First-principles data

Within transition-state theory on rev-vdW-DF2//r²SCAN+rVV10, the reaction SiCl3* + H* → SiCl2* + HCl(g) (elimination from an adsorbed fragment; the group's Cl leaves with the other site's H) at two neighbouring atoms of a step's edge (Si-SiCl3 and Si-H) on Si(001)-(2×1):H surface with SB steps of the nonrebonded type, bare only at the reaction site (periodic surface cell, 4.73 nm²) (remark: not checked against measurements; a lower path may exist) is found to have a base-10 logarithm of the barrier-crossing rate constant in s⁻¹ at 400 °C of -7.5, a base-10 logarithm of the barrier-crossing rate constant in s⁻¹ at 600 °C of -2.5, a base-10 logarithm of the barrier-crossing rate constant in s⁻¹ at 800 °C of 0.6 and a base-10 logarithm of the barrier-crossing rate constant in s⁻¹ at 1000 °C of 2.8.
Within HISS, an Al vacancy near the interface of Al0.25Ga0.75N strained in-plane to the GaN(0001) lattice (Al0.25Ga0.75N side, 1.6 Å from interface 1, adjacent GaN (0001) with Ga polarity, 4 N bonded site) (remark: one site in one model; the same calculation in HSE06 missed its lab check) is found to have an effective correlation energy U (negative for negative-U behavior), charge state -1 of 0.51 eV and an effective correlation energy U (negative for negative-U behavior), charge state -2 of 0.38 eV.
An O atom (bonded to 1 H at 1.01 Å, 1 Al at 1.88 Å and 2 Hf at 2.33 to 2.47 Å; bonded to the added H; 1.1 Å into the amorphous HfO2 from the interface) at interstitial H (charge +1; 0.7 Å into the amorphous HfO2 from the interface) in a stack of amorphous HfO2 on amorphous Al2O3 was studied in PBEsol ΔSCF on HSE06 geometries (remark: atoms' shifts narrowly missed their lab check; one small model of the interface; includes a wider rearrangement of the stack), where its O 1s BE shift vs. the same atom without the defect equals 1.40 eV, its contribution of initial-state effects to the oxygen 1s XPS shift compared with the same atom without the defect equals 0.88 eV and its O 1s chemical shift due to final-state effects, relative to the same atom in the defect-free system equals 0.52 eV.
Within LAK on r²SCAN geometries, BAs (F-43m) with a substitutional oxygen concentration of 1.1×10²¹ cm⁻³ (3.12% of the arsenic sublattice) (periodically arranged neutral dopants, cell fixed to the undoped r2SCAN one, site point group mm2, spin-orbit interaction omitted) (remark: not checked against measurements; another form is close in energy, and other methods may prefer it) is found to have a computed mean energy of the lowest majority-channel dopant-induced gap band relative to the valence-band maximum of 0.31 eV, a computed low-energy edge of the first majority-channel impurity band in the forbidden gap, referenced to the valence band edge of 0.16 eV, a computed top of the lowest majority-spin impurity-derived gap band above E_v of 0.43 eV, a fractional occupation of the lowest-energy majority-spin impurity band in the gap of 100 %, an oxygen share of the lowest majority-spin impurity-derived band in the band gap of 6 % and a projection onto O's neighbours of the lowest-lying spin-majority in-gap impurity band of 46 %.
The band of the antisymmetric Si-Cl stretch of Cl bonded to Si (the lower in wavenumber of 2 such; one mode per cell) at the reacting site after the step O-H* + SiCl4 → O-SiCl3* + HCl on amorphous SiO2 with 4.1 OH per nm² (1.5 nm² cell) was studied in r²SCAN+rVV10 (remark: one small patch, and a learned potential made the glass; the product may have lower forms), where its average bond length for the stretching mode equals 2.033 Å and its longitudinal interatomic force constant (Cartesian IFC) of the bond equals 15.2 eV/Å².
Within PBE0-D3(BJ)//ωB97X-D3(BJ), the gas-phase reaction Zr(N(CH3)2)4 + C6H5OH → Zr(OC6H5)(N(CH3)2)3 + HN(CH3)2 (second reactant: a molecular model of a phenolic hydroxyl; surface modeled: an oxidised carbon mask, or a resist) (remark: not checked against measurements) is found to have an enthalpy change of the reaction at 298 K of -78.3 kJ/mol.
the reaction Al(CH3)Cl2* → AlCl2* + CH3* on Rh(100) was studied in rev-vdW-DF2 (remark: this method missed its lab check; the saddle is mainly another motion than the bond's breaking), where its forward activation barrier from the adsorbed reactant equals 0.06 eV and its transition-state energy relative to the gas-phase reactant equals -2.27 eV.
Within DFT-r2SCAN, a self-supporting film (orientation (0001), thickness 2.32 nm) of titanium (P63/mmc) (number of atomic layers N = 10) (remark: magnetic here, unlike the bulk, perhaps spuriously; functionals differ widely on its moments) is found to have a DOS at E_F of 0.818 states/(eV atom).
Within DD-PBE0 on HSE06 geometries, a B_N-N_B pair in h-boron nitride (at the measured lattice, charge -1, spin 1/2, about C1 symmetry, nucleus: N with 3 B at 1.43 to 1.47 Å, 2.6 Å from the atom with the most spin) (remark: this charge is never the stable one) is found to have an a_iso(¹⁴N) of -3.87 MHz, a ¹⁴N anisotropic hyperfine constant b (A∥ = a + 2b) of -0.46 MHz, a quadrupolar coupling constant C_Q for nitrogen-14 of -0.80 MHz and a Voronoi spin population of the atom of 0.000 electrons.
Within r²SCAN ΔSCF on HSE06 geometries, an O atom (bonded to 2 Si at 1.60 to 1.61 Å with an angle of 135°; 4.0 Å from the defect's centre; 2.3 Å into the amorphous SiO2 from the SiO2/HfO2 interface nearest the channel's lower face) at an O vacancy (charge 0; 2.5 Å into the amorphous SiO2 from the Si/SiO2 interface at the channel's lower face) in a stack of HfO2/SiO2 on Si(001) (remark: atoms' shifts narrowly missed their lab check; one small model of the interface; atoms move off their sites) is found to have an O 1s binding energy shift with respect to the average peak position within the amorphous SiO2 on top of the channel without the defect of 0.14 eV.
Within DFT-r2SCAN, interstitial C in TiB2 (P6/mmm) (another low site, C next to 2 B and 3 Ti, 1.61 Å from the nearest ideal B site) (remark: rough, from a coarse k-mesh) is found to have a relaxation volume of 9.6 Å³.
A Ga_Al-Li_Al pair in aluminium nitride (charge -2, atom: N with 2 Al at 1.81 Å, 1 Ga at 1.88 Å and 1 Li at 2.01 Å, 1.9 Å from the defect) was studied in PBEsol ΔSCF on r²SCAN geometries (remark: such values missed their lab check), where its N 1s core-level shift (CLS) referenced to the ideal bulk crystal equals -1.89 eV.
Within PBE0-D3(BJ) on r²SCAN+rVV10 geometries, the reaction Si-O + NH3 → Si-NH2 + H-O of one molecule with one Si-O bond in Zn2SiO4 with an amorphous structure (one scissile bond (1.63 Å, chosen for a low TS), attacked Si center bound to 4 O, leaving-group O to 1 Si and 2 Zn at 112° and 141° to the scissile bond) (remark: a learned potential made the glass) is found to have a computed Γ-point band gap of the cell before the molecule is introduced of 4.84 eV and a computed HOMO–LUMO gap of the reactant-complex cell at Γ of 4.94 eV.
Within RPBE, a 4-atom Nb cluster on the bare (001) surface of tetragonal, β-Mo2N-type W2N (no chemical reaction with the support) (remark: the same calculation in r2SCAN+rVV10 missed its lab check; rests on an intact structure that is metastable against reacting with the surface; the surface is metastable, as it has a lower form) is found to have an E(heaped or upright) − E(flat-lying) of 2.29 eV.
Within PBE0-D3(BJ)//ωB97X-D3(BJ), the protonolysis reaction MoO2(OH)Br(g) + H2O(g) → MoO2(OH)2(g) + HBr(g) (remark: the same calculation in ωB97M-V missed its lab check on activation energies) is found to have an activation enthalpy at 298 K relative to the separated reactants on the singlet surface of 40.7 kJ/mol.
A Si atom (bonded to N and 3 C) of intact adsorbed trimethyl(pyrrolidino)silane on bare Cu(111) (coverage 0.67 per nm²) was studied in RPBE ΔSCF on r²SCAN+rVV10 geometries (remark: not checked against measurements), where its core-level Si 2p3/2 binding-energy shift (relative to Si bonded to N and 3 C in gaseous SiMe3(NC4H8), after adding the adsorbate-free surface's work function) equals -0.20 eV.
Within r²SCAN+rVV10//rev-vdW-DF2, ring-opening reaction of cyclo[CH(O)CHCHCHCH]* to adsorbed CHCHCHCHCHO over Pt(111) (remark: not checked against measurements) is found to have a Δ_rE for separately adsorbed species of -0.13 eV.
An O atom (bonded to 1 In, 2 Ga and 1 Zn; 2.75 Å from the defect) at an O vacancy (charge 0; the missing O was bonded to 1 In and 2 Ga; nearest metals Ga at 1.4 Å, Ga at 1.5 Å, In at 3.3 Å, In at 3.4 Å and Ga at 3.5 Å) in amorphous phase of In-Ga-Zn-O with 1:2:1 cation stoichiometry was studied in DFT-r2SCAN (remark: not checked against measurements; a learned potential made the glass; includes a lasting rearrangement of the glass; with the core hole its sign may differ), where its initial-state contribution to the O 1s binding energy shift from the average over O atoms in the defect-free film equals 0.29 eV and its initial-state contribution to the O 1s binding energy shift, referenced to the same atom with no defect present equals 0.15 eV.
the elementary step SiH4* → SiH3* + H* on the Co/Si-terminated CoSi(100) surface precovered by 1.3 iPr-amd nm⁻² (1.56 nm² cell, iPr-amd: N,N'-diisopropylacetamidinate) was studied in r²SCAN+rVV10//rev-vdW-DF2 (remark: the same calculation in rev-vdW-DF2 missed its lab check on clean surfaces' barriers; it may split as it lands; the saddle has no imaginary mode on a rigid slab; the saddle is mainly another motion than the bond's breaking; the slab's lower magnetic state isn't used), where its forward activation barrier from the adsorbed reactant equals 0.06 eV.
Within r²SCAN+rVV10, polar orthorhombic (Pca21) HfO2 with Ti on 12.5% of the cation sites ((111) film at +2% biaxial strain, one quasi-random Hf28Ti4O64 cell, uniform polarization reversal with the polar and spacer layers swapping roles) (remark: this method missed its lab check; real films switch at far lower fields) is found to have an intrinsic coercive field for forward switching, from the steepest slope of the energy path of 7.9 MV/cm and an ideal coercive field from the steepest point of the switching energy profile, backward of 7.5 MV/cm.
The O atom (of those within 4 Å) whose 1s level changes most at an O vacancy (charge +2) in amorphous phase of In-Ga-Zn-O with 2:1:1 cation stoichiometry was studied in LAK ΔSCF on r²SCAN geometries (remark: not checked against measurements; a learned potential made the glass; without the cell's charged background, about 0.2 eV higher per unit of positive charge; some sites aren't minima in HSE06; some sites include a lasting rearrangement of the glass), where its chemical shift of the O 1s binding energy with respect to its average in the defect-free film, averaged over the 3 O atoms bound to 3 In and 1 Ga equals 0.46 eV and its mean O 1s core-level binding-energy shift over the 6 sites bonded to 1 In, 1 Ga and 1 Zn (relative to the O mean in the defect-free film) equals 0.33 eV.
a single W adatom on a coherently strained Nb bilayer on a substrate of Mo(110) was studied in transition-state theory on RPBE with r²SCAN+rVV10's prefactor (remark: not checked against measurements; the added element's arrangement is assumed), where its single-path hopping rate in the most favourable direction at 25 °C equals 580000 s⁻¹, its single-path hopping rate in the most favourable direction at 100 °C equals 1.1e+07 s⁻¹, its single-path hopping rate in the most favourable direction at 250 °C equals 3.3e+08 s⁻¹ and its single-path hopping rate in the most favourable direction at 400 °C equals 2.2e+09 s⁻¹.
An O atom (bonded to 3 Ga; 2.71 Å from the defect) at an O vacancy (charge 0; the missing O was bonded to 3 Ga; nearest metals Ga at 1.7 Å, Ga at 2.2 Å, Ga at 2.2 Å, Ga at 3.4 Å and Ga at 3.5 Å) in amorphous In-Ga-O with In:Ga = 1:5 was studied in DFT-r2SCAN (remark: not checked against measurements; a learned potential made the glass; includes a lasting rearrangement of the glass; with the core hole its sign may differ), where its initial-state contribution to the O 1s binding energy shift from the average over O atoms in the defect-free film equals 0.13 eV and its initial-state contribution to the O 1s binding energy shift, referenced to the same atom with no defect present equals 0.41 eV.
Within RPBE//rev-vdW-DF2, the surface step SiH3CH3(ads) → CH3(ads) + SiH3(ads) on Ni/Si-terminated NiSi(111) with a preadsorbed CH2CHCH2 coverage of 1.7 nm⁻² (cell cross-section 1.16 nm^2) (remark: the clean surface was searched harder than the layer; it binds differently on the clean surface) is found to have a ΔE_TS relative to the clean surface (gas-phase reference for both) of -0.14 eV.